We ran r2SCAN meta-GGA on GaLa₂Si₂ (Immm) and found that its density is 5.64 g/cm³, its cohesive energy is 4.64 eV/atom and its states at Fermi level is 0.52 per eV per atom.

When MnLi₂TeO₆ (R3) is calculated with DFT (PBE), the density is 4.99 g/cm³, the energy above competing phases is 58 meV/atom and the cohesive energy is 4.34 eV/atom.

When LiCs₃F₄ (I-43m) is calculated with r2SCAN meta-GGA, the density is 4.42 g/cm³, the energy above competing phases is 139 meV/atom and the cohesive energy is 3.69 eV/atom.

We ran r2SCAN meta-GGA on RhUSi (Pnma) (non-spin-polarized) and found that its density is 12.33 g/cm³, its cohesive energy is 5.92 eV/atom and its states at Fermi level is 1.208 per eV per atom.

We ran r2SCAN+rVV10 on PmNdN₂ (R-3m) and found that its density is 7.86 g/cm³ and its energy above competing phases is 1 meV/atom.

When Fe₆Ge₂P (P-62m) is calculated with r2SCAN meta-GGA, the density is 7.88 g/cm³, the energy above competing phases is 48 meV/atom, the cohesive energy is 4.46 eV/atom and the states at Fermi level is 0.50 per eV per atom.

When Rb₂SeBr₂F₄ (I4/mmm) is calculated with r2SCAN+rVV10, the density is 3.59 g/cm³, the energy above competing phases is 43 meV/atom and the cohesive energy is 3.16 eV/atom.

When WTaTe₄ (C2/m) is calculated with r2SCAN+rVV10, the density is 9.27 g/cm³, the energy above competing phases is 8 meV/atom, the cohesive energy is 4.72 eV/atom and the states at Fermi level is 0.36 per eV per atom.

We ran vdW-DF-cx on CaTlI₂Br (Cmcm) and found that its density is 5.34 g/cm³ and its energy above competing phases is 1 meV/atom.

When disodium chromate (Na₂CrO₄) (I-4) is calculated with r2SCAN meta-GGA, the density is 2.53 g/cm³, the energy above competing phases is 87 meV/atom and the cohesive energy is 4.41 eV/atom. In the lab, Na2CrO4 (Cmcm) shows a density of 2.723 g/cm³ (given as specific gravity) and a cohesive energy of 4.368 eV per atom (298 K).

We ran r2SCAN+U on MoTiNaO₄ (P2/m) and found that its density is 4.24 g/cm³ and its energy above competing phases is 35 meV/atom.

We ran r2SCAN meta-GGA on FeCuF₆ (P2/c) and found that its density is 4.03 g/cm³ and its cohesive energy is 3.88 eV/atom.